Calculated properties

| Compound | System | Theory | Remark | Shortest Ti-Al distance from the solute [Å] | Voronoi volume of the Ti solute [Å³] |
|---|---|---|---|---|---|
| Ti at the Σ19 (331)[1-10] symmetric tilt grain boundary in fcc Al | most stable site, one solute atom per 0.87 nm² | DFT (r2SCAN) | may depend on the cell's size | 2.75 | 15.7 |